DFT results

With DFT (r2SCAN), we obtain for the clean, atomically smooth (211) surface of body-centered cubic molybdenum (simulation cell covering 146 Å² of surface) (remark: not checked against measurements) a fraction of reflected electrons that keep their in-plane wavevector of 1 and a fraction of electrons reflected into another band of 0.16.

Calculations on 0.5 ML Rh/fcc Rh(111) with random lattice-site occupation (configurational average (2 samples), supercell area A = 100 Å²) with DFT (r2SCAN) (remark: not checked against measurements) yield a fraction of reflected electrons that keep their in-plane wavevector of 0.25 and a fraction of electrons reflected into another band of 0.51.

Calculations on hcp Ru(0001) with one surface Ru vacancy per cell (simulation cell covering 101 Å² of surface) with DFT (r2SCAN) (remark: not checked against measurements) yield a fraction of reflected electrons that keep their in-plane wavevector of 0.56 and a fraction of electrons reflected into another band of 0.38.

With DFT (r2SCAN), we obtain for Al-terminated CsCl-type NiAl(100) with 7.6 C atoms per nm², deposited at random and annealed (configurational average (2 samples), supercell area A = 131 Å²) (remark: not checked against measurements) a fraction of reflected electrons that keep their in-plane wavevector of 0.24 and a fraction of electrons reflected into another band of 0.17.

With DFT (r2SCAN), we obtain for silicon-terminated CoSi2(100) (C1, CaF2 prototype) carrying one chemisorbed or physisorbed O atom per cell (simulation cell covering 113 Å² of surface) (remark: not checked against measurements; the bare face reconstructs in this cell) a fraction of reflected electrons that keep their in-plane wavevector of 0.52 and a fraction of electrons reflected into another band of 0.45.

With DFT (r2SCAN), we obtain for fcc Al(111) with one adsorbed H atom per cell (111 Å² surface cell) (remark: not checked against measurements) a fraction of reflected electrons that keep their in-plane wavevector of 0.91 and a fraction of electrons reflected into another band of 0.04.

With DFT (r2SCAN), we obtain for F adatom on fcc Cu(100), one per surface cell (simulation cell covering 102 Å² of surface) (remark: not checked against measurements) a fraction of reflected electrons that keep their in-plane wavevector of 0.84 and a fraction of electrons reflected into another band of 0.00.

With DFT (r2SCAN), we obtain for O/RhAl(110), CsCl-type substrate, O coverage of 8.0 atoms/nm² after random deposition and anneal (configurational average (2 samples), supercell area A = 100 Å²) (remark: not checked against measurements; a wider cell would probably scatter more) a fraction of reflected electrons that keep their in-plane wavevector of 0.62 and a fraction of electrons reflected into another band of 0.24.